{"formula": "Ti₂Rh₂In", "sg": "P4/mbm", "case": "in the unit cell of Ti₂Co₂In", "xc": "PBEsol", "density of states within about 0.2 eV of the Fermi energy [states/eV per atom]": 0.618}
{"formula": "FeCo₂Pb", "sg": "Fm3̄m", "xc": "r2SCAN", "stiffness matrix element C12 [GPa]": 131.9, "stiffness matrix element C44 [GPa]": 72.51, "maximum local spin moment [μB]": 3.201, "ν_H": 0.338, "polycrystalline longitudinal sound velocity [km/s]": 4.590, "speed of sound (shear waves, polycrystal) [km/s]": 2.274}
{"formula": "Pd₇Ni₂Sn₂Sb", "sg": "P3̄m1", "case": "under 8 GPa pressure", "xc": "r2SCAN", "atomic volume [Å3/atom]": 14.9}
{"formula": "Sr₂Pt₃CuSn₄", "sg": "P4̄m2", "xc": "r²SCAN+rVV10", "remark": "doubtful: it includes the strain energy of another functional's geometry", "formation enthalpy [eV atom⁻¹]": -0.77}
{"formula": "SnTl2GeP4", "sg": "Fmm2", "xc": "r2SCAN", "density [g/cm³]": 5.982, "average distance from each atom to its closest neighbor [Å]": 2.456, "a [Å]": 8.017, "unit-cell edge length b [Å]": 9.434, "lattice constant c [Å]": 10.63, "average distance from the Tl site to its 4 nearest neighbors [Å]": 2.653}
{"formula": "CsRbMgPb", "sg": "Ama2", "xc": "PBEsol", "atomic volume [Å3/atom]": 44.9}
{"formula": "YBrClI", "sg": "P-1", "case": "+1% uniaxial strain along [010]", "xc": "rVV10", "atomic volume [Å3/atom]": 30.6}
{"formula": "YMn₃Ga₉", "sg": "C2/m", "case": "+3% uniaxial strain parallel to [001]", "xc": "r2SCAN", "density of states within about 0.4 eV of the Fermi energy [states/eV per atom]": 0.441, "spin polarisation in the vicinity of the Fermi level [%]": -28.33, "maximum local spin moment [μB]": 3.323}